{"formula": "B2S2O9", "sg": "C2", "case": "two-dimensional structure, 2 layers", "xc": "HSE06+D3", "average nearest-neighbor distance [Å]": 1.434}
{"formula": "MnFe2Co2", "sg": "P3m1", "case": "substitutional Al on the Co site (site 4 of 4), 25% Al", "xc": "PBEsol", "remark": "doubtful", "near-Fermi-level density of states (DOS, window half-width ≈ 0.4 eV) [states/eV per atom]": 1.266, "near-EF spin polarization [%]": -1.07, "M_tot per cell [μ_B]": 5.398, "maximum site-projected spin moment [μ_B]": 1.925}
{"formula": "C40 VSi2(11-20) slab", "sg": "P6422", "case": "7.6 Å film", "measured": "bulk VSi2 (P6222): band gap = 0 eV (a metal, no gap)", "xc": "PBEsol", "theoretical bandgap energy [eV]": 0.0}
{"formula": "Sr2Pd2Bi3(100) slab", "sg": "C2/m", "case": "15.9 Å film", "xc": "r2SCAN", "average nearest-neighbor distance [Å]": 2.898, "slab thickness between the outermost nuclei [Å]": 13.96, "shortest interatomic distance [Å]": 2.754}
{"formula": "MgCdHg2S4", "sg": "I-42m", "case": "substitutional Tl on the Cd site, 1 in 8", "xc": "GAM", "remark": "doubtful: the moment doesn't fit the electron count, so bands are partly filled on this k-mesh", "theoretical max. energy gap near EF [eV]": 0.884, "theoretical E_LUMO − E_HOMO [eV]": 0.000}
{"formula": "Sr4BiTe3", "sg": "Pm-3m", "case": "neutral Bi antisite on the Sr site (next to 6 Te), 32-atom cell, from the pure elements", "xc": "MACE-MPA-0 (machine-learned potential)", "E_f [eV]": 3.1}
{"formula": "HfZrAsP(11-20) slab", "sg": "R3m", "case": "7.3 Å film", "xc": "LDA", "theoretical bandgap energy [eV]": 0.0}
{"formula": "MnRh3Al4", "sg": "P4/mmm", "xc": "MACE-MPA-0 (machine-learned potential)", "average volume per atom [Å³/atom]": 13}
{"formula": "Ga2AlB2As5(010) slab", "sg": "Cm", "case": "7.4 Å film", "xc": "PBEsol", "electron affinity [eV]": 4.3}
{"formula": "MgZr2Au3", "case": "film, in (101) orientation,, about 12 Å thick ({301} on the underlying tetragonal axes)", "xc": "optPBE-vdW", "work function φ [eV]": 4.2}
{"formula": "ScPd7Ge2", "sg": "I4/mmm", "xc": "optPBE-vdW", "remark": "doubtful: it includes the strain energy of another functional's geometry", "formation energy per atom [eV per atom]": -0.6}
{"formula": "SiSb2Te4", "sg": "R-3m", "case": "two-dimensional structure, 1 layer", "xc": "rev-vdW-DF2", "formation energy per atom [eV per atom]": 0.0}
{"formula": "fergusonite YTaO4", "sg": "C2/c", "case": "substitutional Ge on the Ta site, 1 in 4", "xc": "r2SCAN", "cell parameter a [Å]": 7.107, "lattice constant b [Å]": 10.98, "c lattice constant [Å]": 5.064, "⟨dNN⟩ (dopant site, 4-fold coordination) [Å]": 1.781, "change in cell volume per atom [%]": -0.530}
{"formula": "MgLa4Zn", "sg": "P4/mmm", "xc": "r2SCAN", "cell parameter a [Å]": 3.908, "c lattice constant [Å]": 12.41}
{"formula": "Pt2Au2Cu3(100) slab", "sg": "P-1", "case": "8.1 Å film", "xc": "r²SCAN+SOC", "work function φ [eV]": 5.0}
{"formula": "TiRu2NiAlSi", "sg": "I4mm", "xc": "PBEsol", "near-Fermi-level density of states (DOS, window half-width ≈ 0.4 eV) [states/eV per atom]": 0.442, "enthalpy of mixing ΔH_mix from the P4mm end members TiRu2NiAl2 and TiRu2NiSi2 [meV/atom]": -28.40}
{"formula": "LiGaSi2O6 clinopyroxene(001) slab", "sg": "C2/c", "case": "7.4 Å film", "xc": "r2SCAN", "theoretical bandgap energy [eV]": 2.8}
{"formula": "Mg2PdAl(0001) slab", "sg": "P63/mmc", "case": "4.3 Å film", "xc": "HSE06", "remark": "doubtful", "work function φ [eV]": 2.6}
{"formula": "Hf2Zr2TiN5", "sg": "I4mm", "case": "neutral Zr antisite on the Hf site (site 1 of 2), 50-atom cell", "xc": "mBEEF", "near-Fermi-level density of states (DOS, window half-width ≈ 0.4 eV) [states/eV per atom]": 0.356}
{"formula": "Hf3ZnGa3(001) slab", "sg": "C2/m", "case": "12.3 Å film", "xc": "HSE06", "work function φ [eV]": 4.2}
{"formula": "GaAlAsSb", "sg": "P1", "case": "neutral Sb antisite on the As site (site 2 of 3), 36-atom cell, from the pure elements", "xc": "r2SCAN", "E_f [eV]": 0.6}
{"formula": "CdGeTeO6(11-20) slab", "sg": "P312", "case": "5.1 Å film", "xc": "r2SCAN", "average nearest-neighbor distance [Å]": 1.837, "slab thickness between the outermost nuclei [Å]": 4.739, "shortest interatomic distance [Å]": 1.682}
{"formula": "ZrNbO4(001) slab", "sg": "C2/m", "case": "6.4 Å film", "xc": "r²SCAN+D3(BJ)", "remark": "doubtful: a missing or small moment may come from starting with too little spin, or none", "γ_surf [J m⁻²]": 1.2}
{"formula": "RhPd5(101) slab", "sg": "P4/mmm", "case": "8.0 Å film", "xc": "AM05", "remark": "doubtful: it includes the strain energy of another functional's geometry", "γ_surf [J m⁻²]": 2.1}
{"formula": "MgNi2Al", "sg": "Fm-3m", "case": "(110) surface, 4.1 Å film", "xc": "PBEsol", "γ_surf [J m⁻²]": 1.4}
{"formula": "Co7Cu3", "sg": "P-6m2", "xc": "EAM (force field)", "VRH shear modulus G [GPa]": 63.30, "isotropic Young's modulus in the Voigt–Reuss–Hill (VRH) scheme [GPa]": 167.6, "elastic tensor component C11 [GPa]": 247.2, "elastic tensor component C12 [GPa]": 134.8, "elastic tensor component C13 [GPa]": 90.11, "elastic tensor component C33 [GPa]": 299.3}
{"formula": "Ti5Ir6Zn(001) slab", "sg": "Immm", "case": "12.3 Å film", "xc": "PBEsol", "near-Fermi-level density of states (DOS, window half-width ≈ 0.2 eV) [states/eV per atom]": 0.825}
{"formula": "Sn4S5SeTe2", "sg": "Pm", "case": "substitutional Br on the S site (site 5 of 5), 1 in 10", "xc": "vdW-DF2", "near-Fermi-level density of states (DOS, window half-width ≈ 0.4 eV) [states/eV per atom]": 0.279}
{"formula": "CuMnBr6", "sg": "C2/m", "case": "neutral Br self-interstitial, 24-atom cell", "xc": "rVV10", "near-Fermi-level density of states (DOS, window half-width ≈ 0.4 eV) [states/eV per atom]": 0.519, "maximum site-projected spin moment [μ_B]": 2.899}
{"formula": "SrPtAuSn2", "case": "(100) film, about 9 Å thick (on the ordered crystal's own axes), with In for the outermost Sn", "xc": "HSE06", "remark": "doubtful", "work function φ [eV]": 3.8}
{"formula": "Cs2PbSbH(010) slab", "sg": "P21/m", "case": "13.9 Å film", "xc": "r²SCAN+rVV10", "electron affinity [eV]": 2.6}
{"formula": "Th3P4-type Zr3N4", "case": "substitutional In on the Zr site, 1 in 12", "xc": "PET-MAD-S 1.6 (machine-learned potential)", "energy of substitution [eV]": 5.5}